Crystal  Space group  Case  Functional  Result
GaS  P63/mmc, no. 194  starting model isostructural with NiAs  PBE+D3(BJ)  electronic DOS in a window of about ±0.2 eV centered on the Fermi energy 0.284 states/eV per atom; mean carrier speed at the Fermi energy 8.320 10⁵ m/s; ΔE relative to P63mc 245.3 meV/atom
W3Pt2Al4  C222, no. 21  -  TPSS  electronic DOS in a window of about ±0.2 eV centered on the Fermi energy 0.706 states/eV per atom
CSi7  P3m1, no. 156  at a pressure of 6 GPa  RPBE  electronic DOS in a window of about ±0.2 eV centered on the Fermi energy 0.104 states/eV per atom
MgAuGa  P-62m  -1% biaxial strain in the (11-20) plane  MS2  electronic DOS in a window of about ±0.2 eV centered on the Fermi energy 0.280 states/eV per atom